Calculated properties

HfZrSeTe3 [Cm, no. 8] was studied in HSE06+D3(BJ), where its calculated VBM–CBM gap equals 0.00 eV. Within PBEsol+D3(BJ), the strontium iridium hydride Sr2IrH5 [I4mm, no. 107] (+3.6% uniaxial strain along [001]) is found to have a volume of 13.1 Å^3/atom. Within PET-OMAD-S (machine-learned potential), Ge2SnS4 [C2/m, no. 12] is found to have a bulk modulus B0 of 45 GPa. the titanium niobium nitride TiNbN2 [Pmm2, no. 25] was studied in GGA-PBEsol, where its bulk modulus B0 equals 301 GPa. Within r²SCAN, ZnAlNO [Pca21, no. 29] is found to have an enthalpy of formation of -1.69 eV per atom. K2SnHfTeSe3 [Pm, no. 6] was studied in mBEEF (remark: doubtful), where its electron effective mass m* equals 0.55 m0. Within PET-OMat-S (machine-learned potential), CrAg3S4 [P-43m] is found to have a Hill shear modulus of 8.28 GPa, a VRH Young's modulus of 22.02 GPa, a C11 of 39.37 GPa, a C12 of 12.76 GPa, a C44 of 5.96 GPa and a Poisson's ratio (Hill) of 0.330. V3MoN4 [P-6m2] was studied in GGA-PBEsol, where its frequency of the lowest Γ-point optical mode (negative values denote imaginary frequencies) equals 259.6 cm⁻¹, its 300 K lattice-scattering resistivity in the basal plane equals 10.87 μΩ-cm, its phonon-limited resistivity along the c axis at room temperature equals 7.651 μΩ-cm, its electron-phonon coupling strength λ equals 0.130 and its electron MFP at room temperature equals 17.63 nm. Ir3ZnGa2 [P4/mmm] was studied in v2-sregTM, where its DOS within ~0.2 eV of EF equals 0.172 states/eV per atom. SnGe3O6 [R3, no. 146] was studied in rVV10, where its enthalpy of formation equals -1.51 eV per atom. B3 BeTe was studied in WC (remark: doubtful: the pseudopotential, basis or grid may have caused an error), where its calculated VBM–CBM gap equals 2.95 eV. In experiments on it, the band gap is 2.8 eV (zinc blende, 300 K, indirect, optical reflection). intermetallic Y3Cu2Ag [P4/mmm, no. 123] was studied in PET-MAD-S 1.6 (machine-learned potential), where its C44 equals 31.70 GPa, its Poisson's ratio (Hill) equals 0.306, its longitudinal wave velocity of the polycrystalline aggregate equals 4.161 km s⁻¹, its polycrystalline transverse sound velocity equals 2.200 km s⁻¹ and its Debye temperature derived from elastic moduli equals 262.0 K. SrCuBr4 [I4/mcm] was studied in GGA-PBEsol (remark: doubtful), where its C44 equals 0.40 GPa and its Poisson's ratio (Hill) equals 0.442. MgPb4Te4Se [C2/m, no. 12] was studied in PET-OMAD-S (machine-learned potential), where its Debye temperature derived from elastic moduli equals 174.7 K. Within PET-OMAD-S (machine-learned potential), Sn4SiGe5 [R3m, no. 160] (at 2 GPa) is found to have a volume of 26.0 Å^3/atom. Within HSE, Al2InGa2As5 [Cm] (-1.2% biaxial strain in the (010) plane) is found to have a calculated minimum direct band gap of 1.646 eV, an energy relative to the unstrained structure of 3.288 meV/atom and a mean in-plane stress σ∥ (positive = tensile) of -1.853 GPa.